DFT results

We ran LAK on a neutral iridium-on-scandium antisite in Sc2IrCrO8 [Cmmm] (24-site supercell, all Δμ = 0 relative to the elemental phases) (remark: doubtful: it includes the strain energy of another functional's geometry) and found that its formation energy is 5.81 eV.
We ran LDA on a neutral phosphorus vacancy defect (site 4 of 8) in In3Ga2Al3P8 [Pm] (32-site supercell, all Δμ = 0 relative to the elemental phases) (remark: doubtful: it includes the strain energy of another functional's geometry) and found that its formation energy is 2.61 eV.
When neutral nitrogen in an interstitial position in ZrV6Sn4 [C2/m] (33-site supercell, all Δμ = 0 relative to the elemental phases) is calculated with PET-MAD-S 1.6 (machine-learned potential), the formation energy is -2.43 eV.
When a neutral indium vacancy defect (next to 10 In and 2 Sn) in In5Sn [R32] (Sn-rich environment, 24 atoms per supercell) is calculated with PBEsol, the formation energy is 0.42 eV.
We ran r2SCAN on a neutral nickel interstitial in La2Ni4AgP3 [P-4m2] (30-site supercell, all Δμ = 0 relative to the elemental phases) and found that its formation energy is 1.09 eV.
We ran PBEsol on a neutral Ge vacancy in Al5Ge [Cmmm] (36-atom cell, Ge-rich) and found that its formation energy is 0.49 eV.
When a neutral sulfur-on-selenium antisite (next to 2 Nb and 1 Pd) in PdNb2S2Se4 [C2/m] (27-site supercell, all Δμ = 0 relative to the elemental phases) is calculated with HSE06 (remark: doubtful: it includes the strain energy of another functional's geometry), the formation energy is -0.13 eV.
We ran LDA on a neutral La vacancy (site 4 of 5) in MgLa14Bi [P4/mmm] (32-atom cell, from the pure elements) (remark: doubtful: it includes the strain energy of another functional's geometry) and found that its formation energy is 1.88 eV.
When a neutral germanium vacancy defect (next to 1 C) in SnGe2C [P-6m2] (32-site supercell, all Δμ = 0 relative to the elemental phases) is calculated with LDA (remark: doubtful: it includes the strain energy of another functional's geometry), the formation energy is 2.00 eV.
We ran PBEsol on neutral helium in an interstitial position in Ba2Pt4Ga3Sn [P-4m2] (30-site supercell, all Δμ = 0 relative to the elemental phases) and found that its formation energy is 1.38 eV.
When a neutral palladium-on-lanthanum antisite in La2RuPd [Fm-3m] (32-site supercell, all Δμ = 0 relative to the elemental phases) is calculated with PET-OMAD-S (machine-learned potential), the formation energy is 2.01 eV.
We ran MACE-MPA-0 (machine-learned potential) on a neutral gallium vacancy defect (5-fold site) in La2Pt4NiGa3 [P-4m2] (30-site supercell, all Δμ = 0 relative to the elemental phases) and found that its formation energy is 1.64 eV.